With transition-state theory on HSE06-D3(BJ)//r²SCAN+rVV10, we obtain for the reaction O-W(NtBu)2(NMe2)* + H2S → O-W(NtBu)2(SH)* + HNMe2 (co-reactant's ligand exchange; following O-H* + W(NtBu)2(NMe2)2 → O-W(NtBu)2(NMe2)* + HNMe2; the grafted W is bonded to one O of the surface) on hydroxylated α-cristobalite SiO2(101) (single silanols, 4.9 OH/nm²) (1.63 nm² supercell) (remark: r2SCAN+rVV10 missed its lab check on barriers; a lower path may exist) a log10 of the rate of crossing the barrier in s⁻¹ (from the gas at 1 Torr, per free site, 100 °C) of -6.0, a log10 of the rate of crossing the barrier in s⁻¹ (from the gas at 1 Torr, per free site, 200 °C) of -4.2, a log10 of the rate of crossing the barrier in s⁻¹ (from the gas at 1 Torr, per free site, 300 °C) of -3.0, a log10 of the rate of crossing the barrier in s⁻¹ (from the gas at 1 Torr, per free site, 400 °C) of -2.1, a log10 of the rate constant of crossing the barrier in s⁻¹ (from the adsorbed state, 100 °C) of -2.4 and a log10 of the rate constant of crossing the barrier in s⁻¹ (from the adsorbed state, 200 °C) of 0.7.